Computed values

## slab model of the orthorhombic Pca21 Hf₀.₅Zr₀.₅O₂ (111) surface (free-standing, 3 cation layers), polar axis c, Hf and Zr in alternate planes, in-plane lattice relaxed, with areas as cut, bare
r2SCAN+rVV10 results
remark: not checked against measurements
⟨M–O⟩ bond length of 2-coordinated O at the positive polar (P⁺) termination: 2.02 Å
average Bader charge of 2-fold coordinated O on the positive polar surface: -1.28 e
⟨M–O⟩ bond length of 3-coordinated O at the positive polar (P⁺) termination: 2.15 Å
average Bader charge of 3-fold coordinated O on the positive polar surface: -1.34 e
⟨M–O⟩ bond length of 4-coordinated O at the positive polar (P⁺) termination: 2.17 Å
average Bader charge of 4-fold coordinated O on the positive polar surface: -1.34 e

## slab model of the orthorhombic Pca21 HfO₂ (111) surface (free-standing, 5 cation layers), unpassivated film, lattice optimized in the film plane, pre-relaxation areas, c is the polar axis
r2SCAN+rVV10 results
remark: not checked against measurements
⟨M–O⟩ bond length of 2-coordinated O at the positive polar (P⁺) termination: 2.01 Å
average Bader charge of 2-fold coordinated O on the positive polar surface: -1.29 e
⟨M–O⟩ bond length of 3-coordinated O at the positive polar (P⁺) termination: 2.15 Å
average Bader charge of 3-fold coordinated O on the positive polar surface: -1.34 e
⟨M–O⟩ bond length of 4-coordinated O at the positive polar (P⁺) termination: 2.16 Å
average Bader charge of 4-fold coordinated O on the positive polar surface: -1.34 e